Relaxed structures from a DFT study of randomly placed Rh atoms on Cu sites in CuAl2 (I4/mcm); 2.9 per 100 lattice sites, or 9% of the Cu sites

They can include metastable forms, forms that only their symmetry keeps from distorting, and reference structures, such as a clean host or a free molecule. Many lattices were held, and may come from another functional. Learned potentials proposed many of the starting structures, and made any amorphous part.

A periodic cell (140 Al, 64 Cu and 6 Rh atoms), relaxed in PBEsol with the lattice free:
210
Lattice="-12.0032 -5.9811 4.7833 -6.0282 11.9788 -4.8286 -3.0436 -9.0194 -12.1228" pbc="T T T"
Cu -9.062 2.947 -15.694
Al -8.087 -0.977 -14.574
Al -10.033 0.92 -14.505
Cu -9.052 -3.043 -13.355
Cu -12.078 -0.033 -13.336
Cu -9.052 2.979 -13.295
Al -14.106 -5.063 -12.19
Al -17.113 -3.958 -12.217
Al -11.101 -3.961 -12.177
Al -7.004 -2.066 -12.159
Al -16.026 -0.987 -12.152
Al -8.088 -5.048 -12.078
Al -5.084 -3.977 -12.066
Al -19.029 -2.061 -12.109
Al -13.023 -2.074 -12.142
Al -10.028 -0.989 -12.133
Al -14.136 0.933 -12.113
Al -8.093 0.909 -12.136
Al -11.095 2.013 -12.099
Al -10.007 5.013 -12.08
Al -3.982 -6.96 -12.029
Cu -18.057 -6.012 -11.075
Cu -9.067 -9.005 -11.01
Cu -12.034 -6.027 -11.041
Cu -15.061 -3.041 -10.955
Cu -6.049 -6.03 -10.862
Cu -9.043 -2.999 -10.921
Cu -12.072 -0.021 -10.926
Cu -6.049 -0.029 -10.909
Cu -9.033 2.951 -10.885
Al -17.104 -8.031 -9.781
Al -14.057 -6.965 -9.753
Al -16.024 -5.074 -9.781
Al -18.994 -3.973 -9.756
Al -12.987 -3.984 -9.759
Al -10 -11.028 -9.732
Al -13.033 -9.985 -9.746
Al -7.022 -9.96 -9.729
Al -11.08 -8.057 -9.725
Al -8.1 -6.987 -9.692
Al -10.019 -5.051 -9.743
Al -3.992 -5.048 -9.678
Al -7.017 -3.983 -9.684
Al -11.087 -2.054 -9.722
Al -5.096 -2.069 -9.667
Al -17.089 -2.046 -9.74
Al -20.116 -0.963 -9.719
Al -14.098 -0.984 -9.74
Al -8.086 -0.963 -9.67
Al -16.017 0.922 -9.69
Al -10.019 0.933 -9.704
Al -13.003 2.025 -9.683
Al -6.994 2.007 -9.654
Al -11.083 3.937 -9.694
Al -8.099 5.02 -9.692
Al -5.074 -8.062 -9.65
Rh -18.059 -6.01 -8.581
Cu -12.062 -12.026 -8.527
Cu -15.067 -9.027 -8.544
Rh -9.035 -9.024 -8.501
Rh -12.041 -6.009 -8.536
Cu -6.028 -6.017 -8.465
Cu -15.039 -3.008 -8.546
Cu -9.048 -3.014 -8.497
Cu -18.065 -0.007 -8.519
Cu -12.06 -0.015 -8.506
Rh -6.042 -0.034 -8.454
Cu -15.047 2.972 -8.468
Cu -9.052 2.981 -8.48
Cu -6.049 5.973 -8.481
Al -16.018 -6.954 -7.362
Al -17.096 -3.983 -7.37
Al -14.078 -11.028 -7.32
Al -11.073 -9.954 -7.298
Al -7.015 -8.074 -7.271
Al -13 -8.035 -7.324
Al -10.004 -6.978 -7.312
Al -14.057 -5.063 -7.328
Al -8.079 -5.05 -7.27
Al -2.078 -5.06 -7.26
Al -11.096 -3.987 -7.309
Al -5.068 -3.976 -7.257
Al -13.003 -2.063 -7.32
Al -6.985 -2.055 -7.254
Al -19.012 -2.049 -7.303
Al -16.009 -0.975 -7.328
Al -10.009 -0.972 -7.296
Al -14.098 0.932 -7.27
Al -17.1 2.036 -7.277
Al -11.09 2.026 -7.283
Al -5.102 2.008 -7.277
Al -12.995 3.935 -7.26
Al -7.003 3.943 -7.269
Al -9.989 5.028 -7.28
Al -8.076 6.928 -7.256
Al -4.003 -0.962 -7.242
Al -8.069 0.918 -7.245
Cu -12.032 -11.988 -6.107
Cu -15.051 -8.975 -6.118
Cu -6.033 -6.019 -6.063
Cu -15.06 -3.041 -6.136
Cu -9.039 -3.002 -6.084
Cu -3.024 -3 -6.052
Cu -18.05 -0.012 -6.109
Cu -12.04 -0.021 -6.092
Cu -15.056 2.995 -6.071
Cu -9.035 2.976 -6.078
Cu -12.031 5.992 -6.08
Cu -6.021 5.966 -6.061
Cu -9.043 -8.997 -5.997
Cu -12.021 -6.019 -6.031
Cu -6.021 -0.011 -5.958
Cu -9.017 8.983 -6.045
Al -13.003 -9.949 -4.91
Al -14.084 -6.965 -4.888
Al -16.008 -5.064 -4.892
Al -3.974 -5.056 -4.864
Al -9.973 -5.039 -4.881
Al -6.981 -3.953 -4.881
Al -12.996 -3.949 -4.92
Al -17.09 -2.054 -4.93
Al -11.075 -2.056 -4.88
Al -14.086 -0.965 -4.923
Al -16.002 0.942 -4.889
Al -9.989 0.942 -4.888
Al -19.008 2.03 -4.901
Al -12.991 2.036 -4.886
Al -11.083 3.945 -4.879
Al -5.042 3.929 -4.852
Al -14.087 5.043 -4.878
Al -8.074 5.033 -4.865
Al -9.982 6.939 -4.86
Al -11.08 -8.058 -4.835
Al -8.065 -6.956 -4.837
Al -5.054 -2.067 -4.813
Al -8.086 -0.973 -4.827
Al -2.052 -0.961 -4.833
Al -3.968 0.974 -4.814
Al -6.994 2.045 -4.83
Al -6.991 8.013 -4.844
Cu -15.031 -9.007 -3.688
Cu -12.014 -5.992 -3.683
Cu -6.015 -5.999 -3.652
Cu -15.037 -2.989 -3.725
Cu -9.026 -3.009 -3.657
Cu -12.031 -0.004 -3.683
Cu -15.035 2.986 -3.681
Cu -9.045 2.989 -3.67
Cu -12.033 5.993 -3.674
Cu -3.008 -3.027 -3.634
Cu -6.034 -0.016 -3.618
Rh -3.021 3.011 -3.617
Cu -6.02 5.997 -3.643
Cu -9.034 8.978 -3.619
Al -12.997 -8.044 -2.489
Al -9.967 -6.95 -2.454
Al -14.072 -5.035 -2.529
Al -11.069 -3.936 -2.469
Al -12.993 -2.042 -2.508
Al -15.999 -0.955 -2.513
Al -14.076 0.944 -2.485
Al -8.08 0.942 -2.455
Al -17.088 2.033 -2.492
Al -11.088 2.033 -2.471
Al -12.99 3.957 -2.485
Al -6.99 3.952 -2.464
Al -9.974 5.048 -2.476
Al -16.013 5.061 -2.472
Al -8.062 -5.042 -2.45
Al -5.045 -3.952 -2.441
Al -6.979 -2.061 -2.435
Al -0.948 -2.027 -2.404
Al -9.987 -0.965 -2.448
Al -3.961 -0.97 -2.426
Al -2.042 0.969 -2.409
Al -5.038 2.056 -2.411
Al -3.951 5.028 -2.414
Al -8.055 6.944 -2.423
Al -14.058 6.955 -2.447
Al -11.079 8.031 -2.444
Cu -15.033 -3.016 -1.354
Cu -12.04 -5.982 -1.336
Cu -12.045 -0.021 -1.264
Cu -15.044 3.01 -1.301
Cu -9.029 2.995 -1.276
Cu -12.014 5.991 -1.256
Cu -9.024 -3.013 -1.233
Cu -6.004 0.001 -1.245
Cu -2.99 2.985 -1.106
Al -14.074 -0.971 -0.056
Al -15.986 0.948 -0.107
Al -9.981 0.95 -0.078
Al -12.972 2.038 -0.102
Al -6.953 2.058 -0.095
Al -17.085 3.949 -0.053
Al -11.08 -8.016 -0.049
Al -10.002 -5.038 -0.036
Al -12.988 -3.944 -0.041
Al -6.962 -3.937 -0.035
Al -11.064 -2.043 -0.037
Al -5.041 -2.05 -0.04
Al -8.068 -0.954 -0.048
Al -2.051 -0.967 0.037
Al -3.95 0.943 0.006
Rh -12.021 -5.992 1.165
Cu -8.991 -2.982 1.186
Cu -12.004 0.039 1.161
Al -11.066 -3.956 2.387
Al -12.992 -2.023 2.377
Cu -12.015 -5.96 3.675

A periodic cell (140 Al, 64 Cu and 6 Rh atoms), relaxed in PBEsol with the lattice free:
210
Lattice="-3.0111 -3.082 -12.1446 -3.0033 -15.0602 2.3408 -14.9372 3.0086 2.4178" pbc="T T T"
Cu -5.975 -6.116 -10.956
Cu -8.984 -3.099 -10.925
Cu -3.01 -3.081 -10.93
Al -6.966 -16.088 -9.816
Al -8.065 -13.097 -9.796
Al -9.93 -11.138 -9.822
Al -6.961 -10.065 -9.781
Al -5.045 -8.154 -9.757
Al -11.043 -8.13 -9.755
Al -8.018 -7.06 -9.757
Al -9.947 -5.149 -9.731
Al -3.96 -5.095 -9.732
Al -12.913 -4.062 -9.745
Al -6.945 -4.06 -9.735
Al -11.029 -2.125 -9.672
Al -5.065 -2.099 -9.711
Al -14.03 -1.043 -9.672
Cu -17.967 -6.094 -8.652
Rh -8.989 -15.137 -8.598
Cu -11.976 -12.109 -8.646
Cu -6.014 -12.1 -8.555
Cu -14.973 -9.066 -8.584
Cu -8.992 -9.077 -8.565
Cu -5.995 -6.077 -8.535
Cu -14.958 -3.104 -8.51
Cu -8.972 -3.073 -8.518
Cu -3.013 -3.04 -8.504
Cu -11.973 -6.081 -8.446
Al -11.007 -16.089 -7.381
Al -12.925 -14.182 -7.386
Al -6.972 -14.166 -7.361
Al -9.899 -13.085 -7.429
Al -14.029 -11.136 -7.444
Al -11.021 -10.044 -7.428
Al -15.926 -7.031 -7.368
Al -18.925 -14.167 -7.335
Al -15.909 -13.06 -7.29
Al -20.002 -11.153 -7.324
Al -8.039 -11.119 -7.344
Al -17.023 -10.055 -7.347
Al -5.039 -10.033 -7.337
Al -18.901 -8.112 -7.342
Al -12.933 -8.127 -7.322
Al -6.948 -8.13 -7.332
Al -3.936 -7.059 -7.328
Al -9.907 -7.031 -7.311
Al -14.011 -5.112 -7.275
Al -8.021 -5.114 -7.317
Al -17.022 -4.044 -7.333
Al -11.018 -4.021 -7.288
Al -5.047 -4.029 -7.318
Al -12.926 -2.101 -7.271
Al -6.939 -2.102 -7.257
Al -15.908 -1.024 -7.308
Al -9.924 -1.028 -7.289
Cu -11.967 -12.112 -6.309
Cu -5.998 -12.097 -6.15
Cu -14.959 -9.109 -6.167
Cu -14.971 -15.121 -6.118
Cu -9.007 -15.103 -6.071
Cu -17.964 -12.117 -6.118
Cu -9.001 -9.091 -6.133
Rh -17.944 -6.077 -6.135
Cu -11.956 -6.067 -6.081
Cu -5.969 -6.088 -6.113
Cu -8.978 -3.073 -6.096
Cu -14.962 -3.049 -6.093
Cu -3.015 -3.047 -6.079
Cu -11.958 -0.042 -6.054
Al -14.012 -13.044 -4.964
Al -9.946 -11.142 -4.974
Al -12.905 -10.056 -5.008
Al -6.949 -16.057 -4.918
Al -17.02 -14.159 -4.902
Al -11.061 -14.123 -4.948
Al -5.057 -14.132 -4.933
Al -19.999 -13.065 -4.933
Al -8.027 -13.057 -4.919
Al -15.936 -11.128 -4.947
Al -3.966 -11.133 -4.891
Al -18.908 -10.064 -4.921
Al -6.945 -10.042 -4.942
Al -17.026 -8.116 -4.942
Al -11.019 -8.11 -4.893
Al -5.057 -8.123 -4.863
Al -14.001 -7.037 -4.922
Al -8.022 -7.04 -4.916
Al -15.923 -5.124 -4.9
Al -9.913 -5.117 -4.885
Al -3.945 -5.095 -4.885
Al -12.92 -4.012 -4.877
Al -6.925 -4.019 -4.913
Al -17.006 -2.083 -4.883
Al -11.026 -2.096 -4.883
Al -14.016 -1.002 -4.871
Al -8.047 -1.002 -4.866
Al -15.902 0.922 -4.86
Al -5.046 -2.075 -4.837
Rh -11.99 -12.067 -3.824
Cu -14.964 -9.076 -3.79
Cu -9.002 -15.094 -3.697
Cu -17.954 -12.086 -3.703
Cu -6.001 -12.081 -3.73
Cu -8.978 -9.078 -3.713
Cu -3.001 -9.067 -3.663
Cu -11.976 -6.065 -3.679
Cu -5.984 -6.052 -3.688
Cu -14.97 -3.06 -3.685
Cu -8.975 -3.057 -3.695
Cu -2.996 -3.03 -3.662
Cu -11.966 -0.04 -3.654
Cu -17.936 -6.083 -3.612
Al -5.055 -16.053 -2.526
Al -12.908 -14.066 -2.503
Al -6.957 -14.125 -2.511
Al -15.917 -13.051 -2.514
Al -9.992 -13.011 -2.497
Al -3.952 -13.038 -2.53
Al -13.97 -11.117 -2.477
Al -8.034 -11.125 -2.523
Al -11.048 -10.083 -2.501
Al -16.963 -10.035 -2.496
Al -5.042 -10.024 -2.498
Al -12.922 -8.11 -2.478
Al -6.936 -8.096 -2.486
Al -15.875 -7.044 -2.463
Al -9.932 -7.033 -2.492
Al -3.951 -7.014 -2.457
Al -14.006 -5.082 -2.474
Al -8.029 -5.103 -2.498
Al -2.062 -5.076 -2.483
Al -16.988 -4.014 -2.452
Al -11.028 -3.998 -2.497
Al -5.051 -3.989 -2.461
Al -12.919 -2.07 -2.454
Al -6.93 -2.049 -2.464
Al -15.887 -0.979 -2.475
Al -9.924 -0.993 -2.479
Al -0.955 -2.063 -2.433
Al -3.952 -0.979 -2.432
Al -13.99 0.933 -2.426
Cu -9.001 -15.077 -1.294
Cu -17.958 -12.094 -1.295
Cu -5.986 -12.074 -1.331
Rh -14.945 -9.074 -1.263
Cu -8.979 -9.071 -1.307
Cu -2.991 -9.057 -1.254
Cu -11.942 -6.022 -1.269
Cu -5.995 -6.033 -1.263
Cu -14.955 -3.023 -1.267
Cu -8.967 -3.035 -1.331
Rh -11.97 -12.089 -1.169
Cu -3.005 -3.03 -1.24
Cu -11.933 -0.033 -1.224
Cu -5.985 0.003 -1.197
Al -5.053 -14.129 -0.115
Al -8.028 -13.043 -0.112
Al -15.896 -11.1 -0.059
Al -3.94 -11.086 -0.099
Al -6.924 -10.004 -0.131
Al -11.003 -8.082 -0.073
Al -14.012 -7.032 -0.063
Al -8.023 -7.014 -0.08
Al -2.07 -7.003 -0.072
Al -15.893 -5.08 -0.051
Al -12.904 -3.983 -0.08
Al -0.953 -3.97 -0.074
Al -13.994 -0.967 -0.06
Al -11.042 -14.115 -0.013
Al -14.002 -13.045 -0.027
Al -9.944 -11.119 -0.034
Al -12.917 -10.028 -0.025
Al -16.973 -8.119 -0.029
Al -5.035 -8.08 -0.039
Al -9.896 -5.061 -0.045
Al -3.951 -5.064 -0.031
Al -6.934 -3.967 -0.046
Al -10.998 -2.072 -0.015
Al -5.015 -2.047 -0.009
Al -8.028 -0.991 -0.018
Al -2.042 -0.982 -0.015
Al -9.921 0.942 0.079
Cu -5.982 -12.061 1.033
Cu -17.944 -12.063 1.116
Cu -8.964 -9.074 1.109
Cu -11.977 -6.045 1.136
Cu -14.954 -3.021 1.129
Cu -3.002 -9.045 1.182
Cu -5.98 -6.022 1.156
Rh -8.965 -3.023 1.182
Cu -11.975 0.004 1.208
Cu -11.988 -12.055 1.304
Cu -14.945 -9.067 1.259
Al -6.916 -14.097 2.338
Al -15.92 -13.043 2.325
Al -8.008 -11.118 2.305
Al -9.917 -6.986 2.31
Al -13.998 -5.071 2.327
Al -9.925 -13.025 2.416
Al -17.01 -10.021 2.396
Al -11.019 -9.987 2.369
Al -12.911 -8.062 2.399
Al -15.902 -6.991 2.416
Al -10.997 -3.96 2.371
Al -12.91 -2.037 2.36
Al -13.99 0.964 2.428
Al -14.036 -11.111 2.469
Cu -17.954 -12.059 3.546
Cu -11.976 -12.038 3.642
Cu -14.949 -9.037 3.627

A periodic cell (140 Al, 64 Cu and 6 Rh atoms), relaxed in PBEsol with the lattice free:
210
Lattice="12.0504 -6.0282 -0.0045 -2.982 -8.972 12.0896 -2.9837 -8.9937 -12.1064" pbc="T T T"
Cu 9.036 -15.014 -10.916
Al 7.01 -14.072 -9.66
Al 2.095 -11.054 -9.739
Al -0.943 -9.935 -9.741
Al 3.995 -12.969 -9.649
Cu 0.048 -11.989 -8.579
Cu 3.042 -15.003 -8.471
Cu -2.979 -9.003 -8.496
Cu 3.025 -9.03 -8.476
Cu 6.049 -12.016 -8.442
Al 7.011 -15.959 -7.289
Al -0.881 -14.022 -7.282
Al 8.1 -12.983 -7.265
Al 2.079 -12.943 -7.276
Al -1.986 -11.061 -7.292
Al 0.987 -9.978 -7.262
Al -0.933 -8.059 -7.348
Al 5.09 -14.054 -7.244
Al 4.009 -11.041 -7.238
Al 6.993 -9.954 -7.247
Cu 0.023 -5.99 -6.223
Cu 6.064 -18.013 -6.064
Cu 3.053 -15.016 -6.059
Rh 0.04 -12.012 -6.06
Cu -2.977 -8.989 -6.096
Cu 3.031 -8.988 -6.051
Cu 6.057 -12.004 -6.043
Al 8.096 -17.057 -4.885
Al 5.102 -15.962 -4.85
Al 7.02 -14.054 -4.877
Al -0.918 -9.985 -4.885
Al 0.974 -8.03 -4.891
Al -2.021 -6.928 -4.933
Al -0.94 -3.959 -4.889
Al 7.057 -20.049 -4.833
Al 2.086 -17.042 -4.847
Al -0.92 -15.944 -4.835
Al 0.999 -14.024 -4.84
Al 3.997 -12.95 -4.842
Al -2.003 -12.934 -4.836
Al 2.069 -11.053 -4.84
Al 8.087 -11.057 -4.83
Al 5.077 -9.961 -4.834
Al 7.001 -8.064 -4.836
Al 3.999 -6.965 -4.847
Rh 0.002 -6.008 -3.759
Cu -2.965 -8.988 -3.734
Cu 6.056 -17.99 -3.642
Rh -2.951 -14.972 -3.637
Cu 3.049 -14.991 -3.644
Cu 6.049 -12.02 -3.627
Cu 3.029 -9.005 -3.632
Cu 9.054 -9.018 -3.628
Cu 0.035 -11.98 -3.543
Al 5.091 -20.047 -2.433
Al 2.114 -18.962 -2.445
Al -2.009 -17.015 -2.432
Al 4.029 -17.029 -2.436
Al 1.013 -15.953 -2.444
Al -4.999 -15.894 -2.437
Al 7.038 -15.944 -2.441
Al -0.93 -14.058 -2.393
Al 5.097 -14.056 -2.426
Al -3.922 -12.951 -2.433
Al 2.089 -12.956 -2.394
Al 8.106 -12.978 -2.436
Al 10.07 -11.085 -2.437
Al -2.021 -10.99 -2.397
Al 4 -11.035 -2.426
Al 7.01 -9.967 -2.426
Al 0.997 -9.945 -2.396
Al 5.079 -8.057 -2.434
Al 11.098 -8.055 -2.429
Al -0.935 -7.99 -2.421
Al 8.09 -6.975 -2.429
Al 2.002 -6.933 -2.438
Al 3.991 -5.073 -2.435
Al 0.932 -4.004 -2.447
Rh 3.057 -20.985 -1.22
Cu 0.043 -17.974 -1.237
Cu 6.082 -18.001 -1.233
Cu 3.044 -14.997 -1.218
Cu 0.036 -12.01 -1.186
Cu 6.038 -11.996 -1.216
Rh -2.979 -8.974 -1.219
Cu 3.039 -8.994 -1.218
Cu 9.057 -9.02 -1.221
Cu 6.038 -6.027 -1.219
Cu 3.001 -3.018 -1.237
Cu -2.964 -14.986 -1.134
Rh 0.021 -5.985 -1.103
Al 5.098 -21.932 -0.022
Al 1.027 -20.042 -0.011
Al 7.028 -20.03 0.001
Al 4.008 -18.954 -0.02
Al -1.986 -18.935 -0.05
Al -3.929 -17.036 0.009
Al 2.104 -17.037 -0.013
Al 8.115 -17.024 -0.016
Al 5.094 -15.956 -0.018
Al -0.897 -15.943 0.001
Al 7.042 -14.064 -0.005
Al 1.011 -14.028 0.008
Al 3.998 -12.951 -0.007
Al -2.014 -12.925 0.031
Al 8.091 -11.051 -0.001
Al 2.087 -11.034 0.009
Al 5.089 -9.956 -0.008
Al -0.956 -9.929 0.016
Al 0.988 -8.032 0.029
Al 7.008 -8.049 -0.009
Al -2.03 -6.956 0.029
Al 4.009 -6.967 -0.006
Al 9.997 -6.982 -0.016
Al 2.063 -5.067 0.016
Al 8.098 -5.054 0.005
Al -0.945 -3.961 0.036
Al 5.054 -3.974 -0.033
Al 0.959 -2.037 -0.027
Cu 0.063 -17.993 1.179
Cu 6.061 -17.987 1.183
Cu -2.964 -14.982 1.202
Cu 3.051 -14.994 1.203
Cu 0.035 -11.971 1.212
Cu 6.056 -12.016 1.191
Cu 3.044 -8.99 1.2
Cu 9.049 -9.022 1.196
Cu 6.049 -5.997 1.206
Cu 3.005 -3.006 1.164
Cu 3.071 -20.98 1.291
Cu -2.981 -8.987 1.304
Cu 0.008 -6.014 1.354
Al 5.12 -20.017 2.439
Al 2.095 -18.927 2.439
Al -1.982 -17.038 2.385
Al 4.025 -17.036 2.4
Al 1.002 -15.956 2.403
Al -5.04 -15.92 2.374
Al 7.001 -15.949 2.44
Al -0.894 -14.031 2.395
Al 5.093 -14.043 2.402
Al 8.094 -12.966 2.439
Al -3.946 -12.912 2.382
Al 2.099 -12.941 2.41
Al 4.005 -11.037 2.404
Al 6.989 -9.954 2.397
Al 1.007 -9.945 2.41
Al 5.09 -8.053 2.413
Al 11.076 -8.062 2.402
Al 8.074 -6.974 2.404
Al 3.996 -5.049 2.374
Al 0.958 -3.927 2.418
Al -2.01 -11.042 2.457
Al 9.994 -11.048 2.451
Al -0.934 -8.055 2.499
Al 2.097 -6.956 2.461
Cu 6.063 -17.982 3.618
Cu -2.966 -14.974 3.551
Cu 3.043 -14.995 3.615
Cu 0.057 -11.984 3.622
Cu 6.044 -12.009 3.605
Cu 3.036 -9.006 3.625
Cu 9.036 -9.001 3.62
Cu 9.061 -15.013 3.662
Cu 0.022 -5.974 3.666
Al 7.016 -20.033 4.761
Al 2.09 -17.032 4.827
Al 5.098 -15.953 4.829
Al -0.891 -15.942 4.76
Al 7.01 -14.051 4.836
Al 1.007 -14.022 4.833
Al 3.998 -12.952 4.806
Al -2.007 -12.908 4.76
Al 2.09 -11.046 4.842
Al 8.09 -11.041 4.806
Al 5.074 -9.955 4.811
Al 6.999 -8.058 4.836
Al 1.004 -8.048 4.836
Al 3.989 -6.979 4.83
Al -0.968 -3.919 4.839
Al 8.103 -17.049 4.855
Al -0.933 -9.936 4.857
Al -2.054 -6.938 4.865
Cu 6.069 -18.002 6.044
Cu 3.055 -14.995 6.027
Cu 0.021 -11.989 6.037
Cu 6.048 -11.991 6.006
Cu 0.018 -5.998 5.981
Cu -2.981 -8.974 6.067
Cu 3.028 -9 6.05
Al -0.926 -14.048 7.198
Al 5.097 -14.048 7.21
Al 8.106 -12.952 7.221
Al 3.988 -11.045 7.217
Al 7.002 -9.94 7.222
Al 7.019 -15.953 7.26
Al 2.074 -12.952 7.25
Al -2.012 -11.007 7.261
Al 0.986 -9.955 7.251
Al -0.918 -8.022 7.276
Cu 6.048 -11.998 8.368
Cu 3.068 -14.979 8.451
Cu 9.05 -14.989 8.467
Cu 0.028 -11.999 8.451
Cu 3.05 -9.02 8.464
Al 7.008 -14.016 9.666
Al 4.014 -12.932 9.664
Al 2.068 -11.035 9.66
Al -0.941 -9.954 9.66
Cu -2.967 -8.961 10.872
